Relaxed structures from a DFT study of SiCl4 adsorbed on Ni-terminated δ-Ni2Si(100) (axes b < a < c) precovered with 2.9 CH2CHCH2 per nm²

They can include metastable forms and reference structures, such as a clean host or a free molecule. Learned potentials proposed many of the starting structures, and made any amorphous part.

A slab (C9Cl4H15Ni48Si25), relaxed in rev-vdW-DF2 with the first 32 atoms held:
101
Lattice="10.2355 0 0 -0.551 10.2207 0 0 0 25" pbc="T T F"
Ni 0.311 1.679 6
Ni 7.85 4.234 6
Ni 5.154 6.789 6
Ni 2.457 9.344 6
Ni 4.737 0.949 6.646
Ni 2.041 3.504 6.646
Ni 9.58 6.059 6.646
Ni 6.883 8.614 6.646
Si 9.008 0.055 6.872
Si 6.311 2.61 6.872
Si 3.615 5.165 6.872
Si 0.918 7.72 6.872
Si 2.542 1.332 7.232
Si -0.155 3.887 7.232
Si 7.384 6.443 7.232
Si 4.687 8.998 7.232
Ni 8.507 2.226 7.459
Ni 5.81 4.782 7.459
Ni 3.114 7.337 7.459
Ni 0.417 9.892 7.459
Ni 6.777 0.401 8.104
Ni 4.081 2.956 8.104
Ni 1.384 5.511 8.104
Ni 8.923 8.067 8.104
Ni 0.762 2.154 8.508
Ni 8.3 4.709 8.508
Ni 5.604 7.264 8.508
Ni 2.907 9.819 8.508
Ni 9.268 0.329 9.154
Ni 6.571 2.884 9.154
Ni 3.874 5.439 9.154
Ni 1.178 7.994 9.154
Si 2.294 3.765 9.243
Si 4.998 1.213 9.348
Si 9.832 6.327 9.318
Si 7.128 8.892 9.336
Si 0.658 10.14 9.743
Si 8.731 2.467 9.797
Si 6.045 5.029 9.785
Si 3.352 7.59 9.762
Ni 2.781 1.576 9.894
Ni 0.071 4.125 9.901
Ni 7.638 6.713 9.912
Ni 4.918 9.251 9.973
Ni 1.768 5.916 10.504
Ni 7.161 0.865 10.583
Ni 4.523 3.353 10.578
Ni 9.376 8.556 10.624
Ni 7.912 4.329 11.029
Ni 5.241 6.864 11.047
Ni 0.361 1.634 11.082
Ni 2.45 9.402 11.051
Ni 2.023 3.471 11.432
Ni 4.725 0.929 11.601
Ni 9.594 6.053 11.558
Ni 6.875 8.637 11.576
Si 3.618 5.116 11.963
Si 8.993 0.046 12.055
Ni 3.088 7.285 12.099
Si 0.891 7.649 12.079
Si 2.544 1.321 12.21
Ni 8.487 2.272 12.205
Si -0.13 3.882 12.223
Ni 5.835 4.774 12.233
Si 7.399 6.479 12.245
Si 6.2 2.552 12.29
Si 4.642 8.985 12.363
Ni 0.422 9.851 12.555
Ni 1.476 5.417 12.907
Ni 6.88 0.434 12.974
Ni 3.951 3.032 12.994
Ni 8.937 8.041 13.014
C 4.529 8.959 14.337
C 0.462 9.582 14.567
H 3.677 9.599 14.613
H 4.389 7.939 14.722
C 5.852 9.544 14.696
H 1.826 2.847 14.798
C 2.557 3.664 14.831
C 1.997 4.998 14.798
H 6.662 8.821 14.816
H 1.336 8.953 14.781
H 1.129 0.394 14.919
C 9.408 8.988 14.859
C 6.642 0.662 15.001
C 3.902 3.311 15.017
C 9.137 7.614 14.999
H 2.679 5.789 15.142
H -0.277 6.901 15.096
H 8.6 9.695 15.064
H 5.817 1.352 15.175
H 4.622 4.078 15.318
Cl 7.803 4.247 15.311
H 1.011 5.056 15.284
H 7.605 0.957 15.423
H 4.104 2.299 15.382
H 8.191 7.3 15.445
Cl 9.891 2.172 16.853
Si 8.515 3.659 17.124
Cl 9.409 5.228 18.066
Cl 6.981 2.952 18.261

A slab (C9Cl4H15Ni48Si25), relaxed in rev-vdW-DF2 with the first 32 atoms held:
101
Lattice="10.2355 0 0 -0.551 10.2207 0 0 0 25" pbc="T T F"
Ni 0.311 1.679 6
Ni 7.85 4.234 6
Ni 5.154 6.789 6
Ni 2.457 9.344 6
Ni 4.737 0.949 6.646
Ni 2.041 3.504 6.646
Ni 9.58 6.059 6.646
Ni 6.883 8.614 6.646
Si 9.008 0.055 6.872
Si 6.311 2.61 6.872
Si 3.615 5.165 6.872
Si 0.918 7.72 6.872
Si 2.542 1.332 7.232
Si -0.155 3.887 7.232
Si 7.384 6.443 7.232
Si 4.687 8.998 7.232
Ni 8.507 2.226 7.459
Ni 5.81 4.782 7.459
Ni 3.114 7.337 7.459
Ni 0.417 9.892 7.459
Ni 6.777 0.401 8.104
Ni 4.081 2.956 8.104
Ni 1.384 5.511 8.104
Ni 8.923 8.067 8.104
Ni 0.762 2.154 8.508
Ni 8.3 4.709 8.508
Ni 5.604 7.264 8.508
Ni 2.907 9.819 8.508
Ni 9.268 0.329 9.154
Ni 6.571 2.884 9.154
Ni 3.874 5.439 9.154
Ni 1.178 7.994 9.154
Si 4.991 1.219 9.337
Si 2.301 3.76 9.321
Si 9.824 6.335 9.339
Si 7.139 8.882 9.325
Si 3.353 7.595 9.741
Si 8.744 2.475 9.791
Si 6.049 5.023 9.762
Si 0.645 10.139 9.768
Ni 0.104 4.161 9.908
Ni 4.929 9.255 9.899
Ni 2.772 1.566 9.961
Ni 7.607 6.688 9.959
Ni 4.495 3.345 10.542
Ni 9.297 8.493 10.549
Ni 7.185 0.835 10.574
Ni 1.837 6.003 10.621
Ni 0.384 1.779 11.041
Ni 7.952 4.307 11.043
Ni 5.158 6.87 11.024
Ni 2.529 9.352 11.034
Ni 4.702 0.953 11.586
Ni 2.058 3.497 11.561
Ni 9.566 6.066 11.583
Ni 6.891 8.605 11.566
Si 3.601 5.154 11.98
Ni 5.818 4.756 12.082
Si 0.904 7.691 12.05
Ni 0.39 9.887 12.092
Si 8.952 0.014 12.21
Ni 8.519 2.234 12.222
Si 6.276 2.544 12.186
Si -0.108 3.921 12.246
Si 4.701 9.019 12.213
Si 7.317 6.47 12.345
Si 2.535 1.308 12.368
Ni 3.131 7.354 12.51
Ni 4.117 3.075 12.949
Ni 6.774 0.393 12.963
Ni 1.409 5.531 13.024
Ni 9.024 8.091 12.959
C 2.48 1.226 14.337
C 7.076 6.478 14.303
H 6.307 7.234 14.52
C 3.148 7.504 14.518
H 3.148 0.408 14.646
C 8.457 6.905 14.644
H 1.46 1.056 14.711
C 3.013 2.579 14.673
H 6.796 5.502 14.725
H 9.181 6.09 14.678
C 2.69 6.153 14.746
H 2.263 3.363 14.773
H 3.474 5.394 14.816
H 4.177 7.702 14.836
H 2.449 8.303 14.799
C 4.342 2.86 14.979
C 1.363 5.773 15.038
C 8.868 8.187 14.998
H 5.033 2.039 15.154
H 8.132 8.949 15.24
Cl 6.697 0.218 15.304
H 0.67 6.57 15.311
H 4.623 3.821 15.416
H -0.364 8.353 15.399
Cl 8.309 3.164 15.478
H 1.178 4.817 15.533
Si 7.724 1.548 16.556
Cl 9.362 0.626 17.336
Cl 6.454 2.093 18.051

A slab (C9Cl4H15Ni48Si25), relaxed in rev-vdW-DF2 with the first 32 atoms held:
101
Lattice="10.2355 0 0 -0.551 10.2207 0 0 0 25" pbc="T T F"
Ni 0.311 1.679 6
Ni 7.85 4.234 6
Ni 5.154 6.789 6
Ni 2.457 9.344 6
Ni 4.737 0.949 6.646
Ni 2.041 3.504 6.646
Ni 9.58 6.059 6.646
Ni 6.883 8.614 6.646
Si 9.008 0.055 6.872
Si 6.311 2.61 6.872
Si 3.615 5.165 6.872
Si 0.918 7.72 6.872
Si 2.542 1.332 7.232
Si -0.155 3.887 7.232
Si 7.384 6.443 7.232
Si 4.687 8.998 7.232
Ni 8.507 2.226 7.459
Ni 5.81 4.782 7.459
Ni 3.114 7.337 7.459
Ni 0.417 9.892 7.459
Ni 6.777 0.401 8.104
Ni 4.081 2.956 8.104
Ni 1.384 5.511 8.104
Ni 8.923 8.067 8.104
Ni 0.762 2.154 8.508
Ni 8.3 4.709 8.508
Ni 5.604 7.264 8.508
Ni 2.907 9.819 8.508
Ni 9.268 0.329 9.154
Ni 6.571 2.884 9.154
Ni 3.874 5.439 9.154
Ni 1.178 7.994 9.154
Si 4.988 1.21 9.236
Si 2.299 3.778 9.316
Si 9.837 6.332 9.333
Si 7.138 8.885 9.315
Si 8.751 2.485 9.776
Si 6.045 5.038 9.783
Si 3.349 7.59 9.751
Si 0.656 10.14 9.754
Ni 2.77 1.58 9.883
Ni 0.099 4.152 9.924
Ni 7.629 6.71 9.925
Ni 4.921 9.237 9.903
Ni 7.186 0.84 10.519
Ni 4.494 3.379 10.559
Ni 1.861 5.974 10.621
Ni 9.361 8.56 10.616
Ni 7.918 4.315 11.04
Ni 0.35 1.666 11.057
Ni 5.12 6.83 11.081
Ni 2.409 9.297 11.109
Ni 4.69 0.9 11.421
Ni 2.039 3.456 11.545
Ni 6.842 8.616 11.547
Ni 9.592 6.069 11.571
Si 6.273 2.575 11.982
Si 0.88 7.684 12.045
Si 8.906 0.032 12.066
Si 3.59 5.057 12.085
Si 2.518 1.282 12.181
Ni 8.49 2.234 12.208
Ni 5.814 4.772 12.232
Si 7.381 6.465 12.246
Si 4.633 8.975 12.209
Si -0.14 3.885 12.251
Ni 0.353 9.876 12.535
Ni 3.078 7.281 12.559
Ni 6.638 0.459 12.902
Ni 4.136 2.804 12.96
Ni 1.385 5.449 13.001
Ni 8.862 8.083 13.011
C 0.076 9.918 14.55
C 2.895 7.193 14.588
H 0.014 0.592 14.717
H 3.915 0.706 14.725
C 6.063 0.963 14.755
C 4.699 1.471 14.771
C 2.466 5.827 14.805
H 3.282 5.104 14.872
H 3.934 7.389 14.885
H 2.208 7.991 14.889
C 9.687 8.649 14.873
H 1.101 10.027 14.928
C 4.291 2.794 14.993
C 1.163 5.324 15.006
C 8.309 8.387 14.965
H 7.597 9.214 14.988
H 6.812 1.678 15.124
H 0.132 7.841 15.152
H 3.255 2.962 15.306
H 5.025 3.531 15.327
H 1.064 4.291 15.347
Cl 7.765 4.537 15.308
H 0.33 5.978 15.27
H 5.593 10.206 15.256
H 7.977 7.455 15.426
Cl 9.57 2.32 16.997
Si 8.299 3.906 17.172
Cl 6.638 3.329 18.197
Cl 9.227 5.423 18.168

A slab (C9Cl4H15Ni48Si25), relaxed in rev-vdW-DF2 with the first 32 atoms held:
101
Lattice="10.2355 0 0 -0.551 10.2207 0 0 0 25" pbc="T T F"
Ni 0.311 1.679 6
Ni 7.85 4.234 6
Ni 5.154 6.789 6
Ni 2.457 9.344 6
Ni 4.737 0.949 6.646
Ni 2.041 3.504 6.646
Ni 9.58 6.059 6.646
Ni 6.883 8.614 6.646
Si 9.008 0.055 6.872
Si 6.311 2.61 6.872
Si 3.615 5.165 6.872
Si 0.918 7.72 6.872
Si 2.542 1.332 7.232
Si -0.155 3.887 7.232
Si 7.384 6.443 7.232
Si 4.687 8.998 7.232
Ni 8.507 2.226 7.459
Ni 5.81 4.782 7.459
Ni 3.114 7.337 7.459
Ni 0.417 9.892 7.459
Ni 6.777 0.401 8.104
Ni 4.081 2.956 8.104
Ni 1.384 5.511 8.104
Ni 8.923 8.067 8.104
Ni 0.762 2.154 8.508
Ni 8.3 4.709 8.508
Ni 5.604 7.264 8.508
Ni 2.907 9.819 8.508
Ni 9.268 0.329 9.154
Ni 6.571 2.884 9.154
Ni 3.874 5.439 9.154
Ni 1.178 7.994 9.154
Si 7.138 8.874 9.237
Si 4.989 1.224 9.322
Si 9.839 6.322 9.338
Si 2.288 3.784 9.361
Si 6.049 5.032 9.74
Si 8.74 2.471 9.772
Si 3.334 7.575 9.797
Si 0.655 10.148 9.783
Ni 2.797 1.61 9.929
Ni 7.622 6.686 9.896
Ni 4.911 9.239 9.872
Ni 0.073 4.137 9.974
Ni 7.161 0.79 10.539
Ni 9.366 8.472 10.541
Ni 4.538 3.463 10.641
Ni 1.768 5.968 10.586
Ni 7.833 4.281 11.05
Ni 2.518 9.44 11.021
Ni 0.395 1.753 11.057
Ni 5.188 6.752 11.069
Ni 6.857 8.577 11.422
Ni 4.748 0.932 11.559
Ni 2.029 3.521 11.609
Ni 9.559 6.05 11.581
Si 8.456 10.216 11.979
Ni 8.474 2.165 12.122
Si 6.28 2.534 12.057
Si 3.583 5.152 12.102
Si 7.372 6.427 12.21
Ni 3.081 7.378 12.199
Si 4.705 8.984 12.183
Ni 0.439 9.881 12.222
Si 2.563 1.365 12.277
Si 0.804 7.663 12.288
Si 10.01 3.888 12.35
Ni 5.808 4.767 12.558
Ni 8.786 8.118 12.935
Ni 6.865 0.269 12.963
Ni 4.103 2.929 13.028
Ni 1.454 5.552 12.989
C 9.778 3.909 14.312
H 8.924 4.571 14.515
C 5.749 4.924 14.577
H 9.598 2.907 14.728
C 0.855 4.488 14.707
H 6.296 2.852 14.779
C 5.437 3.53 14.758
H 4.968 5.647 14.849
H 6.041 8.462 14.8
C 8.207 8.596 14.799
C 6.873 9.177 14.812
H 1.651 3.757 14.851
H 6.752 5.226 14.896
C 7.102 0.31 14.989
C 4.168 2.972 15.039
C 1.103 5.825 15.008
H 0.278 6.529 15.139
H 8.987 9.274 15.171
H 6.091 0.56 15.325
H 7.894 1.007 15.28
H 8.239 7.615 15.298
H 4.137 1.95 15.421
H 3.388 3.637 15.42
Cl 2.955 9.101 15.393
H 2.054 6.111 15.464
Cl 1.128 1.081 16.122
Si 1.823 9.884 16.896
Cl 0.713 8.413 17.762
Cl 3.588 0.524 18.288
